DFT results

rev-vdW-DF2 gives adsorbed BN(C(CH$_3$)(NCH$_3$))(CH$_3$) on the (0001) surface of cobalt a shortest B-Co distance (adsorbate B, surface Co) of 1.92 angstrom, a shortest N-Co distance (adsorbate N, surface Co) of 2.00 angstrom, an intramolecular B–N bond length of the adsorbed species of 1.45 angstrom, a maximum N–C bond distance in the adsorbate of 1.46 angstrom and an intramolecular C–C bond length of the adsorbed species of 1.50 angstrom.